Simulation summary

We ran rev-vdW-DF2 on the elementary step MoO2(acac)2(ads) → MoO(acac)2(ads) + O(ads) on H-precovered Mo(110) (4.6 H per nm²) (1.75 nm² cell, acac: acetylacetonate) and found that its Mo-O distance in the transition state (breaking bond) is 2.91 Å, its magnitude of the transition state's imaginary frequency (rigid slab) is 139 cm-1, its net Bader charge on the adsorbate in the transition state is -2.60 e and its zero-point correction to the forward barrier is -0.03 eV.